HSE06 run on a Si vacancy near the interface of SiO2 on relaxed Si0.75Ge0.25(001), 7.9 Å into the Si0.75Ge0.25 from interface 1, at a site bonded to 1 Ge + 3 Si (remark: one site in one model; the defect moves or rebonds away from this site; this method missed its lab check; includes rebonding) finished: vertical CTL from q = -1 to q = -2 with respect to the Si0.75Ge0.25 VBM = 1.03 eV, reorganisation energy released in charge state -2 after vertical charge transition from -1 = 0.31 eV, vertical CTL from q = -2 to q = -1 with respect to the Si0.75Ge0.25 VBM = 0.50 eV, reorganisation energy released in charge state -1 after vertical charge transition from -2 = 0.21 eV, ΔQ = (Σ mi ΔR_i²)^½ between charge states -1 and -2 = 3.9 amu^½ Å